Computed values

molybdenum [Im-3m], Cl_Mo-H_i pair, 108-site supercell / PBEsol on rescaled r2SCAN geometries (remark: not checked against measurements; only an order of magnitude, with no vibrational entropy) / log₁₀ K_pair at 100 °C (dilute-limit equilibrium ratio of pair concentration to the product of isolated-solute concentrations, all per host atom) 7.6 / log₁₀ K_pair at 400 °C (dilute-limit equilibrium ratio of pair concentration to the product of isolated-solute concentrations, all per host atom) 4.2
dinickel silicide [Pnma], K_Ni, the lowest of the inequivalent sites / DFT (r2SCAN) (remark: not checked against measurements) / K impurity formation energy, referenced to bulk K and bulk Ni 6.48 eV
palladium interstitial in amorphous Ni55W45, relaxed from the largest voids, mean over sites / RPBE on r2SCAN geometries (remark: not checked against measurements; a learned potential made the glass) / solution energy with bulk palladium as the reference state 0.10 eV
gaseous PHBr, name: bromohydridophosphorus / binary-encounter-Bethe (BEB) theory on Hartree-Fock orbitals with an ωB97M-V threshold (remark: this method missed its lab check) / maximum of the total ionization cross section σ_ion(E) for electron collisions 8.07 Å²
disilicon dinitride oxide [Cmc2_1], Ni_Si, charge +1, spin 5/2, about C1 symmetry, nucleus: Si with 1 O at 1.61 Å and 3 N at 1.70 to 1.75 Å, 3.06 Å from the atom with the most spin / PBEsol on HSE06 geometries (remark: the isotropic part lacks core polarization) / A_iso(²⁹Si) 1.98 MHz / axial component b of the ²⁹Si hyperfine tensor (A∥ = a + 2b) -0.41 MHz
Si dangling bond backed by C_2O in the interface region of SiO2 on the 3C-SiC(001) substrate, 0.8 Å into the 3C-SiC from interface 1, total charge 0, reaction: Si• + HF → Si-F + H / r2SCAN+rVV10 (remark: one path at one site in one model; the released atom ends up bonded, not free; not checked against measurements) / ΔE‡ (forward) 1.49 eV
ZrC [Fm-3m], Ti migration by the interstitial mechanism / DFT (r2SCAN) (remark: not checked against measurements) / 3D migration barrier 1.87 eV / formation energy of the highest transition state for Ti migration, referenced to bulk Ti 7.76 eV
GeS2 glass, reaction Ge-S + H2 → Ge-H + H-S of one molecule with one Ge-S bond, at one 2.14 Å bond picked for a low product, with the attacked Ge bonded to 3 S, and the leaving S to 2 Ge at an angle of 104° to the bond / r2SCAN+rVV10 (remark: not checked against measurements; a learned potential made the glass) / pre-reactive complex energy relative to the separated reactants (free molecule and empty glass) -0.09 eV
V_O near the HfO2/GaAs(110) interface, 2.0 Å into the amorphous HfO2 from interface 1, the upper (110) face of GaAs against HfO2, at a site bonded to 3 Hf / TASK (remark: one site in one model; a lower structure may be missing; the same calculation in HSE06 missed its lab check) / +2/+1 CTL relative to the GaAs VBM 0.24 eV
indium zinc oxide (amorphous, 2 In per 1 Zn), In atom (bonded to 6 O; to 5 O without the defect; 3.87 Å from the defect) at interstitial H (charge -1; as H on metal; nearest metals In at 1.9 Å, In at 1.9 Å, In at 2.5 Å, In at 3.1 Å and In at 3.4 Å) / HSE06 on r2SCAN geometries (remark: such values missed their lab check, which had only other elements; a learned potential made the glass; the structure isn't a minimum in HSE06; usually not the lowest form at this charge; includes a lasting rearrangement of the glass) / ¹¹⁵In C_Q 245 MHz
gallium zinc oxide (amorphous, 5 Ga per 1 Zn), O atom (bonded to 3 Ga; 3.59 Å from the defect) at interstitial H (charge +1; as a hydroxyl; nearest metals Ga at 2.3 Å, Ga at 2.8 Å, Ga at 2.9 Å, Zn at 2.9 Å and Ga at 3.1 Å) / HSE06 on r2SCAN geometries (remark: such values missed their lab check; a learned potential made the glass) / electric quadrupole coupling constant C_Q of the O-17 nucleus 4.99 MHz
SiBr3Cl* dissociation to SiBr2Cl* and Br* on Mo/Si-terminated t-MoSi2(110) / rev-vdW-DF2 (remark: this method missed its lab check; the barrier may be too low, as DFT didn't follow the whole path) / activation energy (E_a) relative to the adsorbed reactant state 0.24 eV / E_TS − E(gas-phase reactant) -2.23 eV